Computed values

1. Ta3NbS10 (Pmm2): MACE-MPA-0 (machine-learned potential) (remark: without LO-TO splitting) highest Γ-point phonon frequency 378 cm⁻¹
2. SnSi4C5 (I-4m2), +5.4% [100]/[001] shear strain: PBE lowest zone-centre optic mode frequency (negative when imaginary) 138.4 cm⁻¹